Calculated properties

compound	system	method	remark	sum of the two in-plane components of the infrared intensity per cell [km/mol]
a-InGaZnO$_4$ surface at a coverage of 6.9 OH/nm²	band of the wag of SiH2 bonded to two O (one mode per cell) at the reacting site after the step O-SiH2(NHtBu)* + H2O → O-SiH2(OH)* + tBuNH2 (earlier: SiH2(NHtBu)2 binds at O-H and loses NHtBu as tBuNH2), 1.2 nm² supercell	PBEsol	not checked against measurements; one small patch, and a learned potential made the glass; the product may have lower forms; rough, from few k-points	210